Calculated properties

o-HfO₂ (Pca2₁, polar) (coherent (nucleation-free) switching via the tetragonal phase, (001) film, -3% biaxial strain) was studied in r2SCAN+rVV10, where its V/N_cation at the transition state equals 31.76 Å^3 and its theoretical VBM–CBM gap (at the transition state) equals 5.06 eV.